[ωB97M-V//ωB97X-D3(BJ)] gas-phase ion-pair formation e⁻ + PH(NHMe)2 → P(NHMe)2⁺ + H⁻ + e⁻ (remark: not checked against measurements): thermochemical onset at 0 K = 8.00 eV
[ωB97M-V//ωB97X-D3(BJ)] gas-phase dissociative electron attachment e⁻ + InMe2(NH2) → InMe(NH2)⁻ + CH3 (remark: not checked against measurements; a structure keeps a stray imaginary mode): thermochemical onset at 0 K = 1.29 eV
[r²SCAN-D4//ωB97X-D3(BJ)] gas-phase dissociative ionization e⁻ + GeMe(NH2)3 → Ge(NH2)3 + CH3⁺ + 2 e⁻ (remark: not checked against measurements): thermochemical onset at 0 K = 13.14 eV
[PBE0-D3(BJ)//ωB97X-D3(BJ)] gas-phase dipolar dissociation e⁻ + XeF → Xe⁺ + F⁻ + e⁻ (remark: not checked against measurements): thermochemical onset at 0 K = 9.16 eV
[B2GP-PLYP-D3(BJ)//ωB97X-D3(BJ)] gas-phase EI fragmentation pathway Ru(CO)₃(NH₃) + e⁻ → [Ru(CO)₃]⁺ + NH₃ + 2e⁻ (remark: not checked against measurements): thermochemical onset at 0 K = 9.36 eV
[ωB97M-V//ωB97X-D3(BJ)] gas-phase dissociative electron attachment e⁻ + SiEt(NMe2)2 → SiEt(NMe2)⁻ + NMe2 (remark: not checked against measurements): thermochemical onset at 0 K = 2.31 eV
[PBE0-D3(BJ)//ωB97X-D3(BJ)] gas-phase dissociative electron attachment e⁻ + IrCp(CO)(OH2) → Ir(CO)(OH2)⁻ + Cp (remark: not checked against measurements): thermochemical onset at 0 K = 1.94 eV
[ωB97M-V//ωB97X-D3(BJ)] gas-phase dissociative ionization e⁻ + GeH(vinyl) → GeH + C2H3⁺ + 2 e⁻ (remark: not checked against measurements): thermochemical onset at 0 K = 11.60 eV
[r²SCAN-D4//ωB97X-D3(BJ)] the gas-phase dissociative electron attachment e⁻ + SiCpF → SiCp + F⁻ (remark: not checked against measurements): thermochemical onset at 0 K = 2.90 eV
[CCSD(T)//ωB97X-D3(BJ)] gas-phase ion-pair dissociation e⁻ + SnCl₂(OH₂) → SnCl(OH₂)⁺ + Cl⁻ + e⁻ (remark: not checked against measurements): thermochemical onset at 0 K = 6.91 eV
[r²SCAN-D4//ωB97X-D3(BJ)] the gas-phase dissociative ionization e⁻ + B(allyl)Cl2 → BCl2⁺ + allyl + 2 e⁻ (remark: not checked against measurements): thermochemical onset at 0 K = 10.85 eV
[CCSD(T)//ωB97X-D3(BJ)] gas-phase dissociative electron attachment e⁻ + PMe2 → PMe + CH3⁻ (remark: not checked against measurements): thermochemical onset at 0 K = 2.78 eV
[r²SCAN-D4//ωB97X-D3(BJ)] gas-phase negative ion formation via e⁻ + BiF₂ → BiF + F⁻ (remark: not checked against measurements): thermochemical onset at 0 K = 0.56 eV
[ωB97M-V//ωB97X-D3(BJ)] gas-phase negative ion formation via e⁻ + ReOCl₂ → ReOCl + Cl⁻ (remark: not checked against measurements): thermochemical onset at 0 K = 0.72 eV
[ωB97M-V//ωB97X-D3(BJ)] the gas-phase dissociative ionization e⁻ + TiBr2 → TiBr⁺ + Br + 2 e⁻ (remark: not checked against measurements): thermochemical onset at 0 K = 11.19 eV
[CCSD(T)//ωB97X-D3(BJ)] the gas-phase dissociative electron attachment e⁻ + TaO2F → TaOF⁻ + O (remark: not checked against measurements): thermochemical onset at 0 K = 5.07 eV
[ωB97M-V//ωB97X-D3(BJ)] the gas-phase ion-pair formation e⁻ + Ti(iPr)Cl3 → Ti(iPr)Cl2⁺ + Cl⁻ + e⁻ (remark: not checked against measurements): thermochemical onset at 0 K = 8.08 eV
[ωB97M-V//ωB97X-D3(BJ)] gas-phase ion-pair formation e⁻ + Mg(vinyl)2 → Mg(vinyl)⁺ + C2H3⁻ + e⁻ (remark: not checked against measurements): thermochemical onset at 0 K = 9.06 eV
[PBE0-D3(BJ)//ωB97X-D3(BJ)] gas-phase ion-pair formation e⁻ + AuMe(CO) → Au(CO)⁺ + CH3⁻ + e⁻ (remark: not checked against measurements): thermochemical onset at 0 K = 11.10 eV
[PBE0-D3(BJ)//ωB97X-D3(BJ)] gas-phase ion-pair dissociation e⁻ + GeClI₂ → GeI₂⁺ + Cl⁻ + e⁻ (remark: not checked against measurements): thermochemical onset at 0 K = 7.64 eV
[B2GP-PLYP-D3(BJ)//ωB97X-D3(BJ)] ionizing electron–InH₃(C₂H₄) collision producing InH₃ + C₂H₄⁺ + 2e in the gas phase (remark: not checked against measurements): thermochemical onset at 0 K = 10.63 eV
[CCSD(T)//ωB97X-D3(BJ)] the gas-phase dissociative electron attachment e⁻ + AlFBr2 → AlBr2⁻ + F (remark: not checked against measurements): thermochemical onset at 0 K = 4.10 eV
[B2GP-PLYP-D3(BJ)//ωB97X-D3(BJ)] the gas-phase ion-pair formation e⁻ + PMe2 → PMe⁺ + CH3⁻ + e⁻ (remark: not checked against measurements): thermochemical onset at 0 K = 11.68 eV
[ωB97M-V//ωB97X-D3(BJ)] gas-phase negative ion formation via e⁻ + Si₂H₅ → SiH₃SiH + H⁻ (remark: not checked against measurements): thermochemical onset at 0 K = 2.15 eV